Simulation summary

| compound | symmetry | system | method | remark | result | experiment |
|---|---|---|---|---|---|---|
| cubic Sr4NaB3N6 | Im-3m | neutral native B interstitial, 28 atoms/cell | DD-PBE0 | doubtful | computed largest energy gap near the Fermi level 2.229 eV | - |
| monoclinic Zn6S3Se2Te | Cm | neutral Te-on-Se antisite (site 1 of 2), 36 atoms/cell | r²SCAN | - | computed largest energy gap near the Fermi level 1.575 eV; computed E_LUMO − E_HOMO 1.575 eV | - |
| trigonal PbCa2I6 | P-31m | - | DD-r²SCANH | - | computed largest energy gap near the Fermi level 4.965 eV; computed E_LUMO − E_HOMO 4.965 eV | - |
| orthorhombic Zn4STe3 | Amm2 | Sb replacing Te (site 1 of 2), 1 out of 12 | HSE | - | computed largest energy gap near the Fermi level 1.048 eV; computed E_LUMO − E_HOMO 0.000 eV | - |
| monoclinic Zn2MgTe3 | P2_1 | Cd replacing Zn (site 1 of 2), 1 out of 8 | M06-2X | - | computed largest energy gap near the Fermi level 4.895 eV; computed E_LUMO − E_HOMO 4.895 eV | - |
| AcOCl | P4/nmm | neutral Cl vacancy, 24-atom cell | r²SCAN | - | computed largest energy gap near the Fermi level 3.337 eV; computed E_LUMO − E_HOMO 0.731 eV | - |
| rhombohedral Ga6InP3As4 | R3m | neutral P-on-Ga antisite (site 4 of 6), 42 atoms/cell | HSE | doubtful | computed largest energy gap near the Fermi level 0.461 eV | - |
| monoclinic BiAgCa2Se4 | P2/m | neutral Bi vacancy, 32 atoms/cell | r²SCAN | doubtful: the moment doesn't fit the electron count, so bands are partly filled on this k-mesh | computed largest energy gap near the Fermi level 1.363 eV; computed E_LUMO − E_HOMO 0.000 eV | - |
| MnCl2Br2 | P-1 | neutral H interstitial, 30-atom cell | CAM-B3LYP | - | computed largest energy gap near the Fermi level 3.832 eV; computed E_LUMO − E_HOMO 3.832 eV; total spin moment ms of the cell 19 μ_B; largest local spin magnetic moment μ_spin 3.889 μ_B | - |
| trigonal Zn5HgS6 | P3m1 | neutral Hg-on-Zn antisite (site 4 of 5), 48 atoms/cell | HSE | - | computed largest energy gap near the Fermi level 2.067 eV; computed E_LUMO − E_HOMO 2.067 eV | - |
| trigonal Al4SrBaO8 | P-31m | - | r²SCAN+D3(BJ)-ATM | - | computed largest energy gap near the Fermi level 5.268 eV; computed E_LUMO − E_HOMO 5.268 eV | - |
| geikielite (magnesium titanate) | R-3 | Au replacing Mg, 1 out of 8 | HSE | doubtful | computed largest energy gap near the Fermi level 2.007 eV | undoped MgTiO3 (geikielite, R-3): band gap 3.7 eV |